Computed values

compound  space group  case  functional  calculated widest gap near the Fermi level [eV]  calculated gap between filled and empty levels [eV]
Ge3 Mg2 O8  No. 186  -  B1WC  4.497  4.497
Hf2S3Se  Pm  neutral Se interstitial, 24-atom cell  PBE0  2.142  2.142